1. La6Al3Ga2Ge (C2): r2SCAN (remark: doubtful: the cell and its end members may not have kept one structure) energy of mixing from La2AlGa and La2AlGe in the Amm2 structure -1.626 meV/atom